Computed values

formula	symmetry	case	theory	remark	binding energy (positive if they attract) [eV]
Ru	P63/mmc	Ti-P pair (Ti on Ru's site and P on Ru's site), 96-site supercell, 4.06 Å apart, on lattice sites 4.27 Å apart, sharing 3 host neighbours	RPBE on rescaled r²SCAN geometries	the same calculation in r2SCAN missed its lab check on indium's pairs in Cu and Ag; the interaction reaches far, so further shells and periodic images may matter	-0.206